When an interstitial O defect in the near-interface region of an amorphous HfO2/monolayer MoS2 stack (0.0 Å into the monolayer MoS2 from interface 2, bonded to 1 Hf + 1 S at charge 0, bonded to 1 Hf + 1 S at charge -2) is calculated with HSE06+D3(BJ) (remark: one site in one model; a metastable level; includes a wider rearrangement of the stack; not converged with the cell's size; this method missed its lab check), the vertical -1→-2 CTL above the VBM of 1L MoS2 is 2.34 eV, the Franck-Condon relaxation energy in charge state -2 after the vertical transition from -1 is 0.40 eV, the vertical -2→-1 CTL above the VBM of 1L MoS2 is 1.60 eV, the Franck-Condon relaxation energy in charge state -1 after the vertical transition from -2 is 0.34 eV and the ΔQ (-1/-2) is 4.7 amu^½ Å. We ran HSE06+D3(BJ) on an interstitial H defect in the near-interface region of an amorphous Al2O3/monolayer MoS2 stack (monolayer MoS2, 0.1 Å from interface 2, O CN = 1 at q = +1, Al CN = 1 at q = -1) (remark: one site in one model; one charge is only metastable; includes a wider rearrangement of the stack; not converged with the cell's size; this method missed its lab check; includes rebonding) and found that its vertical -1→0 CTL above the VBM of 1L MoS2 is 0.28 eV, its Franck-Condon relaxation energy in charge state 0 after the vertical transition from -1 is 2.72 eV and its ΔQ (0/-1) is 11.9 amu^½ Å.